First-principles data

| formula | space group | system | method | remark | work function φ [eV] |
|---|---|---|---|---|---|
| (1 1 0) IrGaGe2 surface | Cmcm, #63 | film thickness 10.7 Å | DFT-HSE06 | - | 4.47 |
| (0001) Au2Sb surface | P6_3/mmc, #194 | film thickness 8.6 Å | DFT-HSE06 | doubtful | 4.53 |
| Ni6SbTe2 | I4mm | (100) surface, 5.6 Å film | DFT-HSE06 | doubtful: the cells may differ in a second way, such as a distortion that only some of them made, so their differences needn't come from the stated change | 4.72 |
| (1 0 0) Pd7InSb2As2 surface | C2/m, #12 | film thickness 8.1 Å | DFT-PBEsol | - | 4.57 |
| (1 1 0) NiAu4 surface | I4/m, #87 | film thickness 13.4 Å | DFT (LDA) | - | 5.47 |
| Y2ScAu | Imm2 | (010) surface, 5.1 Å film | DFT-PBEsol | - | 3.37 |
| (11-20) NiCuAl2 surface | R3m, #160 | film thickness 8.2 Å | DFT-HSE06 | - | 4.25 |
| (0 1 0) Sc3RhCo2Ge3 surface | Amm2, #38 | film thickness 11.0 Å | DFT-HSE06 | - | 3.45 |